Calculated properties

Q: What does r²SCAN give for the nickel antimonide NiSb3 in Im-3?
A: The density of states within about 0.4 eV of the Fermi level is 0.505 states/eV per atom.

Task: estimate the AM05 result for TaSiC2 in P3m1 (+2.4% biaxial strain in the (0001) plane).
Answer: density of states within about 0.4 eV of the Fermi level 0.275 states/eV per atom

Q: What does PBE+D3(BJ) give for the palladium sulfide PdS2 in Pbca (-0.8% biaxial strain in the (010) plane) (remark: doubtful)?
A: The density of states within about 0.4 eV of the Fermi level is 0.205 states/eV per atom.

Q: What does PBE+SOC give for Cd3S2Se in P2/m (-0.8% biaxial strain in the (001) plane)?
A: The density of states within about 0.4 eV of the Fermi level is 0.084 states/eV per atom.

Q: What does optB88-vdW give for the zirconium hafnium nitride Zr5HfN6 in Pmmm?
A: The density of states within about 0.4 eV of the Fermi level is 0.314 states/eV per atom.

Task: estimate the GGA-PBEsol result for the cobalt palladium nickel silicide CoPdNi2Si8 in Cm.
Answer: density of states within about 0.4 eV of the Fermi level 0.221 states/eV per atom

Task: estimate the GGA-PBEsol result for Cu3In5Sn3Sb in Amm2 (+1.6% uniaxial strain along [010], other dimensions held).
Answer: density of states within about 0.4 eV of the Fermi level 0.418 states/eV per atom, energy relative to the unstrained cell 1.201 meV/atom and uniaxial stress, positive in tension 1.136 GPa

Q: What does GGA-PBE give for the strontium ruthenium oxide Sr3Ru2O7 in I4/mmm (-2.25% uniaxial strain along [110])?
A: The density of states within about 0.4 eV of the Fermi level is 0.417 states/eV per atom, the spin polarisation near the Fermi level is -24.12 %, the largest spin moment on one atom is 1.314 μB, the energy relative to the unstrained cell is 3.916 meV/atom and the uniaxial stress, positive in tension is -3.664 GPa.

Q: What does GGA-PBEsol give for Ta5NbN6 in Pmm2?
A: The density of states within about 0.4 eV of the Fermi level is 0.083 states/eV per atom.

Q: What does GGA-PBEsol give for PtCo7Ge7Si in Cm (-3% biaxial strain in the (010) plane) (remark: doubtful)?
A: The density of states within about 0.4 eV of the Fermi level is 0.627 states/eV per atom.

Q: What does PW91 give for AlAgSb4O12 in P2/m (+4.5% shear strain between [100] and [010])?
A: The density of states within about 0.4 eV of the Fermi level is 0.065 states/eV per atom.

Task: estimate the r²SCAN result for Ge2InSb3Se8 in C222.
Answer: density of states within about 0.4 eV of the Fermi level 0.211 states/eV per atom

Task: estimate the r²SCAN result for W2GeSi3 in P2/m (+2.25% shear strain between [001] and [010]).
Answer: density of states within about 0.4 eV of the Fermi level 0.127 states/eV per atom, energy relative to the unstrained cell 3.743 meV/atom and shear stress 3.804 GPa

Q: What does GGA-PBE give for the nickel aluminum germanide Ni7Al2Ge2 in P-6m2 (-2.25% biaxial strain in the (0001) plane)?
A: The density of states within about 0.4 eV of the Fermi level is 0.489 states/eV per atom.

Q: What does GGA-PBE give for Ti2CN in R-3m?
A: The density of states within about 0.4 eV of the Fermi level is 0.320 states/eV per atom and the energy relative to the P-3m1 order is -19.17 meV/atom.

Q: What does GGA-PBE give for Cu6TeSe5 in P3m1?
A: The density of states within about 0.4 eV of the Fermi level is 0.358 states/eV per atom.